- Mg7S5Se2 [R-3m, no. 166], -2.4% biaxial strain in the (0001) plane, other dimensions held: mBJ hole effective mass mh* harmonically averaged over directions 0.578 m_0
- AlGa3In4As8 [P-4m2, no. 115]: PET-OMat-S (machine-learned potential) bulk modulus B0 53 GPa
- TiHfSiGe [P21/m, no. 11], +2.4% biaxial strain in the (001) plane, other dimensions held: CHGNet 0.3.0 (machine-learned potential) total energy per atom referenced to zero strain 14.80 meV per atom, ⟨σ∥⟩ (tension positive) 5.587 GPa
- ordered Sr0.5Ca0.5Te2 [P4/nbm, no. 125], +1.6% uniaxial strain along [110]: PBEsol computed energy band gap 0.00 eV